Calculated properties

Within r2SCAN on HSE06 geometries, a vacancy of Si next to a vacancy of Si in diamond cubic Si (Fd-3m) (charge -1, spin 1/2, about Cs symmetry, nucleus: Si with 4 Si at 2.36 to 2.40 Å, 4.32 Å from the atom with the most spin, mean of 2 alike) (remark: the ground state is unsure; may not be the lowest state of this charge; may be spin-contaminated; not the lowest state that a search found; the isotropic part lacks core polarization) is found to have a ²⁹Si Fermi contact term of -27.8 MHz and a b(²⁹Si) (A∥ = a + 2b) of -3.94 MHz.